According to r2SCAN+SOC, monoclinic Hf2Mo4CN5 in C2 has a DOS near EF (about ±0.4 eV) of 0.356 states/eV per atom.
According to HSE12, an Ag_{Au} center in tetragonal Fe2RhAu in P4/mmm (1 in 8) (remark: doubtful: the cells may be in different spin or electronic states, so their differences needn't come from the stated change) has a DOS near EF (about ±0.4 eV) of 0.265 states/eV per atom, a spin polarization near the Fermi level of -44.28 %, a net spin magnetization integrated over the cell of 61.46 μ_B and a largest local magnetic moment (spin contribution) of 3.597 μ_B.
According to r²SCAN, Ni2Si3 in P63/mmc has a DOS near EF (about ±0.4 eV) of 0.272 states/eV per atom.
At the AM05 level, a neutral Ti vacancy (next to 6 C) in Ti4C3N in Pm-3m (32-atom cell) shows a DOS near EF (about ±0.4 eV) of 0.282 states/eV per atom.
According to LDA, tetragonal V4Ni5 in I4/mmm has a DOS near EF (about ±0.4 eV) of 1.187 states/eV per atom.
According to r2SCAN+SOC, a P_{C} center (site 3 of 3) in trigonal TaNb5C6 in P-3m1 (1 in 24) has a DOS near EF (about ±0.4 eV) of 0.320 states/eV per atom.
According to optPBE-vdW, a Pd_{Co} center in tetragonal MgY2CoC in P4/mmm (1 in 6) has a DOS near EF (about ±0.4 eV) of 0.632 states/eV per atom.
According to GGA-PBEsol, a Li_{Sb} center in rhombohedral antimony (1 in 32) has a DOS near EF (about ±0.4 eV) of 0.318 states/eV per atom.